Computed values

Formula, Symmetry, System, Method, Remark, Result
quartz (SiO₂), P3₂21, "Sn_{Si}–N_{O} center, charge 0, spin 1/2, about C1 symmetry, nucleus: O with 2 Si at 1.61 to 1.62 Å, 2.65 Å from the atom with the most spin", r²SCAN on HSE06 geometries, -, eQV_zz/h at the ¹⁷O nucleus -4.92 MHz; spin density integrated over the atom's Voronoi cell 0.046 electrons
ferroelectric orthorhombic HfO₂, -, "Si_{Hf} defect, charge -1, spin 1/2, about C1 symmetry, nucleus: O with 1 Si at 1.68 Å and 2 Hf at 2.17 to 2.22 Å, 1.68 Å from the atom with the most spin", r²SCAN on HSE06 geometries, "the electron may be partly the host's own; the sign means little, as η is near 1", eQV_zz/h at the ¹⁷O nucleus 3.10 MHz